{"formula": "AlVO(BO3)", "sg": "#62", "xc": "r2SCAN+DMFT at 600 K, paramagnetic", "largest instantaneous local magnetic moment along one axis from DMFT [μB]": 3.01, "largest long-lived local moment of the paramagnet along a single axis from dynamical mean-field theory [μB]": 2.94, "Eg (DMFT, paramagnetic) [eV]": 3.4}